Computed values

We ran rev-vdW-DF2//r²SCAN+rVV10 on a neutral P atom on Si's site in clean Si(001)-2×1, strained by +1.5% in its plane (slab area 2.44 nm² per cell) (remark: r2SCAN+rVV10 missed its lab check; the reference's carrier lies at the surface, so it depends on that one's depth) and found that its segregation energy from the ninth atomic layer to the sixth atomic layer, negative if favorable is -0.11 eV.